First-principles data

La₂Au(111) in Pnma, no. 62 / r2SCAN (remark: perhaps lowered by a distortion) / E_surf: 0.89 J m⁻²
NdNiGe₂(110) in Cmcm, no. 63, ISPIN = 1 / r2SCAN / E_surf: 1.22 J m⁻²
alpha-plumbic oxide(111) / r2SCAN+rVV10 / E_surf: 1.10 J m⁻²
Na₇LiSr₈Mn₈H₄₈(01-1) in Cm, no. 8 / r2SCAN (remark: may be polar) / E_surf: 0.41 J m⁻²
Ga2Si2O7 in C2/c, (110) surface / r2SCAN / E_surf: 0.88 J m⁻²
strontium metagermanate(001) in P-1, no. 2 / r2SCAN / E_surf: 0.45 J m⁻²
Ba2PtTe in Fm-3m, (331) surface / r2SCAN / E_surf: 0.41 J m⁻²
Ag₂CdSiTe₄(103) in I-42m, no. 121 / r2SCAN / E_surf: 0.32 J m⁻²
Ra5ScO6 in C2/m, (111) surface / r2SCAN (remark: perhaps lowered by a distortion) / E_surf: 0.18 J m⁻²
HfZr₃C₄(100) in Pm-3m, no. 221 / r2SCAN / E_surf: 1.75 J m⁻²
C₂HN₇O₆(110) in P2₁/c, no. 14 / r2SCAN+rVV10 / E_surf: 0.21 J m⁻²
Rb₂Pb₂Te₃(210) in Pnma, no. 62 / r2SCAN+rVV10 / E_surf: 0.27 J m⁻²
CZSiS(010) in Pc, no. 7 / r2SCAN / E_surf: 0.37 J m⁻²
ScHf₃S₆(10-1) in C2/m, no. 12 / r2SCAN+rVV10 / E_surf: 0.77 J m⁻²
Bi₂GeTe₄(0001) in R3m, no. 160 / r2SCAN+D4 / E_surf: 0.14 J m⁻²
Ga₂TeS₅(1-11) in P1, no. 1 / r2SCAN+rVV10 (remark: may be polar) / E_surf: 0.41 J m⁻²
La₂Sn₅(010) in Cmmm, no. 65 / r2SCAN / E_surf: 0.77 J m⁻²
L12 NiPt3 in Pm-3m, (211) surface / r2SCAN / E_surf: 1.99 J m⁻²
Y₃Se₂(201) in Pnma, no. 62 / r2SCAN / E_surf: 0.79 J m⁻²
Pt₂Ge₅(20-1) in C2/c, no. 15 / r2SCAN / E_surf: 0.62 J m⁻²
Ti2Ge in I4/mcm, (001) surface / r2SCAN / E_surf: 2.11 J m⁻²
(pentafluorophenyl)silver(I) in Cmcm, no. 63, (311) slab / r2SCAN+rVV10 (remark: may be polar) / E_surf: 0.31 J m⁻²
Mn₃Sn(110) in Pm-3m, no. 221 / r2SCAN / E_surf: 1.22 J m⁻²
HgZn₃Se₄(331) in P-43m, no. 215 / r2SCAN / E_surf: 0.47 J m⁻²